Simulation summary

Sr2Pd3AlSi4 [P-4m2] | r2SCAN | shear modulus 45.7 GPa | E-modulus 119 GPa | Poisson's ratio ν 0.30 | ρ 5.64 g cm⁻³ | B 98.9 GPa | universal anisotropy index (5G_V/GR + KV/KR − 6) 0.36
GdS2 [P21/c] | r2SCAN | shear modulus 46.3 GPa | E-modulus 117 GPa | Poisson's ratio ν 0.26 | ρ 5.91 g cm⁻³ | B 82.1 GPa | universal anisotropy index (5G_V/GR + KV/KR − 6) 0.22 [experiment: GdS2 (phase not stated): density 5.98 g/cm³ (x-ray)]
Pd2Au7 [P-31m] | r2SCAN | shear modulus 29.0 GPa | E-modulus 82.2 GPa | Poisson's ratio ν 0.42 | ρ 17.4 g cm⁻³ | B 161 GPa | universal anisotropy index (5G_V/GR + KV/KR − 6) 0.98
C4H6Cl4N2Te [P-1] | r2SCAN+rVV10 | shear modulus 5.5 GPa | E-modulus 14.2 GPa | Poisson's ratio ν 0.28 | ρ 2.22 g cm⁻³ | B 10.3 GPa | universal anisotropy index (5G_V/GR + KV/KR − 6) 0.98
CaCoSnO4 [Imma] | r2SCAN+U | shear modulus 34.1 GPa | E-modulus 94.5 GPa | Poisson's ratio ν 0.38 | ρ 5.07 g cm⁻³ | B 136 GPa | universal anisotropy index (5G_V/GR + KV/KR − 6) 3.5
Y4SnPS2 [P2/m] | r2SCAN | shear modulus 49.6 GPa | E-modulus 123 GPa | Poisson's ratio ν 0.24 | ρ 4.93 g cm⁻³ | B 77.5 GPa | universal anisotropy index (5G_V/GR + KV/KR − 6) 0.63
LiPbP3O9 [P-1] | r2SCAN | shear modulus 27.0 GPa | E-modulus 68.1 GPa | Poisson's ratio ν 0.26 | ρ 4.21 g cm⁻³ | B 42.2 GPa | universal anisotropy index (5G_V/GR + KV/KR − 6) 1.9
Ir3Ga7 [Im-3m] | r2SCAN | shear modulus 44.3 GPa | E-modulus 120 GPa | Poisson's ratio ν 0.35 | ρ 10.5 g cm⁻³ | B 133 GPa | universal anisotropy index (5G_V/GR + KV/KR − 6) 0.20
Mn2RhTe6 [P-31m] | r2SCAN+rVV10 | shear modulus 17.3 GPa | E-modulus 45.3 GPa | Poisson's ratio ν 0.31 | ρ 7.03 g cm⁻³ | B 37.4 GPa | universal anisotropy index (5G_V/GR + KV/KR − 6) 1.8
D024 TiPd3 [P63/mmc] | r2SCAN | shear modulus 89.0 GPa | E-modulus 232 GPa | Poisson's ratio ν 0.30 | ρ 10.3 g cm⁻³ | B 198 GPa | universal anisotropy index (5G_V/GR + KV/KR − 6) 0.14
Ca4Mg3Zn [P4/mmm] | r2SCAN | shear modulus 16.2 GPa | E-modulus 40.8 GPa | Poisson's ratio ν 0.26 | ρ 2.10 g cm⁻³ | B 28.4 GPa | universal anisotropy index (5G_V/GR + KV/KR − 6) 3.4
Cd3ZnTe4 [I-42m] | r2SCAN+rVV10 | shear modulus 15.8 GPa | E-modulus 42.4 GPa | Poisson's ratio ν 0.34 | ρ 5.77 g cm⁻³ | B 44.9 GPa | universal anisotropy index (5G_V/GR + KV/KR − 6) 0.88
TiV3Al2C2 [P3m1] | r2SCAN | shear modulus 136 GPa | E-modulus 325 GPa | Poisson's ratio ν 0.19 | ρ 4.71 g cm⁻³ | B 175 GPa | universal anisotropy index (5G_V/GR + KV/KR − 6) 0.04
CaLa2Ag6 [P6/mmm] | r2SCAN | shear modulus 14.0 GPa | E-modulus 38.6 GPa | Poisson's ratio ν 0.38 | ρ 7.30 g cm⁻³ | B 46.9 GPa | universal anisotropy index (5G_V/GR + KV/KR − 6) 0.76
PrNiIn [P-62m] | r2SCAN | shear modulus 25.8 GPa | E-modulus 70.1 GPa | Poisson's ratio ν 0.36 | ρ 7.99 g cm⁻³ | B 81.8 GPa | universal anisotropy index (5G_V/GR + KV/KR − 6) 1.9
Ho2MgSe4 [Fd-3m] | r2SCAN+rVV10 | shear modulus 21.4 GPa | E-modulus 57.2 GPa | Poisson's ratio ν 0.34 | ρ 5.81 g cm⁻³ | B 59.8 GPa | universal anisotropy index (5G_V/GR + KV/KR − 6) 0.59